DFT-r2SCAN predicts that tetragonal Co5Ni4 (I4/mmm, no. 139) has a ΔH_f of 0.0 eV per atom. DFT-r2SCAN predicts that the 237Np Mössbauer parameters of orthorhombic ThNp2F11 (Ibam, no. 72) has a neptunium isomer shift referenced to NpAl2 of 15 mm/s. DFT-r2SCAN gives orthorhombic Au3Al2 (Pnma, no. 62) an average QTAIM charge of Au of -1.27 e and an average QTAIM charge of Al of 1.90 e. DFT-r2SCAN predicts that Na4SeS (P4/mmm) has an E_hull of 4 meV/atom, an energy of cohesion of 2.90 eV per atom and a density ρ of 2.29 g cm⁻³. r2SCAN+U gives Mg2FeTaO6 (P21/m) a stiffness coefficient c46 of 5.2 GPa. r2SCAN shifted to the HSE06 gap gives monoclinic CaAl2GeO6 (C2/c, no. 15) a n(589 nm) at 6° from the a axis of 1.66, a refractive index along the b axis at 589 nm of 1.68 and a 589 nm index of refraction with vibration direction nearly normal to (001) of 1.73. r2SCAN+rVV10 predicts that C7H2BrF4NO (P-1) has a principal EFG component V_zz at the O site of 20.0 ×10²¹ V/m², an asymmetry parameter of the electric field gradient at O of 0.61, an O NQCC (absolute value) of 12.4 MHz, an O NQR frequency ν_NQR (highest line) of 3.50 MHz, a principal EFG component V_zz at the N site of -11.0 ×10²¹ V/m² and an asymmetry parameter of the electric field gradient at N of 0.54. DFT-r2SCAN gives cubic MnCo10B3 (Fm-3m, no. 225) a modulus of rigidity of 94.4 GPa, an elastic modulus (E) of 246 GPa, a Poisson's ratio of 0.30, a density ρ of 8.06 g cm⁻³, a bulk modulus B of 206 GPa and an elastic anisotropy (universal index) of 0.10.